Computed values

We ran HISS on a (100) film of WCo3 (about 8 Å thick ({0001} on the underlying hexagonal axes)) and found that its mean density of states in a window of roughly ±0.2 eV centred on E_F is 0.220 states/eV per atom, its spin polarisation in the vicinity of the Fermi level is 22.74 % and its maximum local spin moment is 1.891 μ_B. We ran MACE-MPA-0 (machine-learned potential) on hexagonal VNiGa (P-6m2, hexagonal) and found that its bulk modulus B_0 is 151 GPa. When a neutral B interstitial in TaPt12Al3 (P4/mmm) (32-atom cell) is calculated with r²SCAN, the maximum host-atom displacement Δr_max is 0.408 Å. We ran HSEsol on the (111) facet of cubic Zr2Ir6B (Fm-3m, cubic) (18.6 Å thin film) (remark: doubtful: it includes the strain energy of another functional's geometry) and found that its specific surface energy is 2.9 J/m2. When monoclinic SnPb5O8 (P2/m, monoclinic) is calculated with r²SCAN, the hole conductivity effective mass (directional harmonic mean) is 0.527 mₑ, the optical transition energy (median) is 5.983 eV and the mixing enthalpy with respect to Pbam Pb3O4 and Pbam Sn3O4 is -110.5 meV atom⁻¹. When cubic Sr2TiTaO6 (Fm-3m, cubic) is calculated with r²SCAN, the mean density of states in a window of roughly ±0.4 eV centred on E_F is 0.224 states/eV per atom. We ran r²SCAN on Pd2In3 (C2/m) and found that its cell volume per atom is 20 Å^3/atom. We ran GGA-PBEsol on a neutral Sc vacancy defect (site 1 of 2) in tetragonal YSc2In3N6 (P4mm, tetragonal) (48-atom simulation cell) and found that its net spin magnetization integrated over the cell is 1.004 μ_B and its maximum local spin moment is 0.276 μ_B.